First-principles data

We ran r²SCAN on Al2MnCr [P4mm, tetragonal] and found that its E_form is -0.12 eV/atom.
We ran r2SCAN+rVV10 on K4P2S6 [P2_1/c, monoclinic] and found that its E_form is -1.12 eV/atom.